Computed values

r2SCAN with independent particles and r2SCANh's gap, where absorption reaches 1 per μm predicts that Na₃Bi₂B₃O₉ (P2₁/c, no. 14) (gap: own, wavelength: 589, thickness: 500) (remark: by direct transitions alone, 0.07 eV above the indirect gap) has a photon energy at which absorption reaches 1 per μm of 4.69 eV.
r2SCAN+rVV10 with independent particles and HSE06's gap, where absorption reaches 1 per μm predicts that CdAg₂SiTe₄ (I-42m, no. 121) has a photon energy at which absorption reaches 1 per μm of 1.18 eV.
r2SCAN+U with independent particles and r2SCAN+U's gap, where absorption reaches 1 per μm gives Gd4Mo4O11 (Pbam) (remark: by direct transitions alone, 0.30 eV above the indirect gap) a photon energy at which absorption reaches 1 per μm of 1.78 eV.
r2SCAN+rVV10 with independent particles and HSE06's gap, where absorption reaches 1 per μm gives double perovskite In₂MnNiO₆ (remark: by direct transitions alone, 0.12 eV above the indirect gap) a photon energy at which absorption reaches 1 per μm of 3.27 eV.
an independent-particle absorption spectrum (r2SCAN, shifted to HSE06's gap) predicts that LiCaAs (Pnma) (remark: 0.54 eV above the gap) has a photon energy at which absorption reaches 1 per μm of 2.37 eV.
r2SCAN with independent particles and HSE06's gap, where absorption reaches 1 per μm predicts that WMn₃O₆ (R-3, no. 148) (gap: HSE06, wavelength: 589, thickness: 500) has a photon energy at which absorption reaches 1 per μm of 2.82 eV.
r2SCAN with independent particles and HSE06's gap, where absorption reaches 1 per μm predicts that W₂YKO₈ (C2/m, no. 12) has a photon energy at which absorption reaches 1 per μm of 5.28 eV.
r2SCAN with independent particles and HSE06's gap, where absorption reaches 1 per μm gives MgCN₂ (R-3m, no. 166) (remark: by direct transitions alone, 1.18 eV above the indirect gap) a photon energy at which absorption reaches 1 per μm of 6.19 eV.